Simulation summary

crystal, space group, method, remark, maximum local magnetic moment [μ_B], spontaneous magnetization [T], magnitude of the spin polarization at the Fermi level [%], energetic preference for ferromagnetism over the lowest-lying alternative ordering [meV per magnetic atom]
Ni3AlO6, R3, DFT (r2SCAN), the magnetic order is undecided, 1.18, 0.39, 100, 1
Y5Co5Ga, Cmcm, r²SCAN+rVV10, -, 1.42, 0.00, 0.00, -7